| Crystal | Case | Method | Remark | Result |
|---|---|---|---|---|
| Si–N bond cleavage in Si(NH2)2F-NHSiH3 (silicon nitride cluster model) via acid hydrolysis with aqueous H3O⁺ | associative attack at 1 molar etchant, with 6 more water molecules included explicitly | PBE0-D3(BJ)/SMD//B3LYP-D4 | this method missed its lab check; the change with temperature is unreliable; probably overstates the barrier, as another protonated group would leave first; ωB97M-V's Si-N barriers are far below those from measured etch rates | common logarithm of the transition-state theory (TST) rate per bond per second in 1 molar etchant at 80 °C 8.6; common logarithm of the transition-state theory (TST) rate per bond per second in 1 molar etchant at 160 °C 7.9 |
| SiCl3_ads on ruthenium (0001) | - | rev-vdW-DF2 | - | net QTAIM charge on the adsorbate -0.16 e; work function shift on adsorption at 1 adsorbate per 1.02 nm² -0.04 eV; wavenumber of the stiffest harmonic adsorbate mode 529 cm-1 |
| a-Ta2O5 | reaction Ta-O + NH3 → Ta-NH2 + H-O of one molecule with one Ta-O bond, at one 1.92 Å bond picked for a low product, with the attacked Ta bonded to 5 O, and the leaving O to 2 Ta at an angle of 153° to the bond, with the molecule beside it, before it reacts | r²SCAN+rVV10 | a learned potential made the glass | q_Bader(attacked Ta) 3.00 e; AIM charge on the departing oxygen atom -1.16 e; Bader charge of the nitrogen from the molecule -1.32 e; QTAIM charge of the transferred H atom 0.46 e |
| Si substituting for Al at the coincidence interface of NiAl(110) with bcc Ta(110) | area per solute 0.70 nm², surface cell ratio 2:3, relative rotation 0°, residual Ta strain 0.1% / 0.1% | RPBE | the same calculation in r2SCAN missed its lab check; an idealized interface, with no sites tried inside the Ta; the conductor would break within itself first | Rice-Wang change in cleavage work per impurity atom (negative when embrittling), impurity left on the NiAl side of the cleaved interface 0.02 eV |
| amorphous In-Ga-Zn-O (In:Ga:Zn = 1:3:6) | Ga atom (bonded to 4 O; 3.67 Å from the defect) at an O vacancy (charge +2; the missing O was bonded to 1 Ga and 3 Zn; nearest metals Zn at 2.1 Å, Zn at 2.4 Å, Ga at 2.5 Å, Ga at 2.9 Å and Zn at 3.2 Å) | LAK on r²SCAN geometries | such values missed their lab check; a learned potential made the glass; the structure isn't a minimum in HSE06; includes a lasting rearrangement of the glass | ⁷¹Ga quadrupole coupling C_Q (eQV_zz/h) -21.1 MHz |
| Lu-doped wurtzite Al0.83Sc0.17N with Lu on 4.17% of cation sites | cell and ions relaxed to zero stress, single Al38Sc8Lu2N48 SQS cell | r²SCAN | - | longitudinal wave velocity along the c axis at constant electric displacement 9.17 km s⁻¹ |
| the gas-phase reaction Co(iPr-amd)2 → Co(CH3CH(CH3)NC(CH3)NCHCH3)(iPr-amd) + CH3 | iPr-amd: N,N'-diisopropylacetamidinate | r²SCAN-D4//PBE0-D3(BJ) | not checked against measurements; a ground state's spin is unsure | heat of reaction, ΔH, at 298 K 242.0 kJ mol⁻¹ |
| amorphous Ga-Zn oxide (Ga:Zn = 1:1) | O atom (bonded to 2 Ga and 1 Zn; 3.19 Å from the defect) at interstitial H (charge +1; as a hydroxyl; nearest metals Ga at 2.4 Å, Ga at 2.6 Å, Zn at 2.6 Å, Zn at 2.6 Å and Zn at 2.6 Å) | HSE06 on r²SCAN geometries | such values missed their lab check; a learned potential made the glass; includes a lasting rearrangement of the glass | ¹⁷O quadrupolar coupling constant C_Q 5.73 MHz |
| gas-phase DI channel e⁻ + SbOBr2 → 2e⁻ + SbOBr⁺ + Br | - | r²SCAN-D4//ωB97X-D3(BJ) | not checked against measurements | Eth (thermochemical, 0 K) 11.07 eV |
| [Si(C2O4)(OH)3]⁻(aq) | trigonal bipyramidal, singlet, ligand bound by 2 carboxyl O; ligand, in any protonation state: oxalate | B3LYP-D4/C-PCM with no outer waters | - | shortest silicon–carboxyl oxygen bond length 1.761 Å; longest bond distance between Si and a carboxyl O of the ligand 1.890 Å; length of the shortest Si–OH bond 1.661 Å; Si–OH bond length (max) 1.704 Å |
| amorphous oxide of In and Zn in the atomic ratio 1:3 | Zn atom (bonded to 4 O; 2.29 Å from the defect) at interstitial H (charge +1; as a hydroxyl; nearest metals Zn at 2.3 Å, Zn at 2.4 Å, Zn at 2.5 Å, Zn at 2.6 Å and Zn at 2.7 Å) | HSE06 on r²SCAN geometries | such values missed their lab check; a learned potential made the glass | ⁶⁷Zn NQCC (C_Q) -24.4 MHz |
| SiH3SiHSiH3 adsorbed on Si-terminated hexagonal MoSi2(10-11) | - | rev-vdW-DF2 | this method missed its lab check; some starts fell apart, so it may be short-lived | formation energy referenced to gas-phase SiH4 and H2 -1.08 eV |